Within DFT (PBEsol), P on Ge's site in diamond-cubic Ge (Fd-3m) (at the measured lattice, charge +1, Td symmetry) is found to have an average P–Ge bond length (4 bonds of the defect P, 64-site supercell, single k-point) of 2.422 Å.